DFT results

At the DFT-PBE level, Ba<sub>2</sub>ZrPbO<sub>6</sub> [P4/mmm] ((110) biaxial strain, ε = -1%) shows a lattice constant a of 6.022 Å, a lattice constant c of 4.245 Å, a density of 7.218 g/cm³, a mean distance to the nearest neighbour of 2.276 Å, a shortest distance from O to its first shell of neighbours of 2.069 Å and a longest distance from O to its first shell of neighbours of 2.197 Å.
At the DFT-PBEsol level, W<sub>8</sub>CoCuSi<sub>2</sub> [P422] shows an energy of formation of -0.05 eV/atom.
At the PET-OMat-S (machine-learned potential) level, stannite Cu<sub>2</sub>MnSnS<sub>4</sub> [I-42m] ((001) biaxial strain, ε = +2.25%) shows an energy relative to the unstrained cell of 4.443 meV/atom and a mean in-plane stress, positive in tension of 1.512 GPa.
At the MACE-MPA-0 (machine-learned potential) level, PtNiGeSi [Pm] shows a shear modulus (Hill average) of 60.06 GPa, a Young's modulus (Hill average) of 159.2 GPa, a Poisson's ratio (Hill average) of 0.325, a longitudinal speed of sound in a polycrystal of 4.775 km/s, a transverse speed of sound in a polycrystal of 2.431 km/s and an elastic Debye temperature of 332.7 K.